Calculated properties

formula & symmetry & functional & largest lasting moment of a d shell in the paramagnet [μB] & largest instantaneous moment of a d shell [μB] & mass enhancement of the quasiparticles \\
\hline
MoRu5 & P-62m & PBEsol+DMFT & 0.098 & 1.776 & 1.167 \\
tetragonal AlCuTi2 & P4/mmm & PBEsol+DMFT & 0.401 & 1.693 & 1.420 \\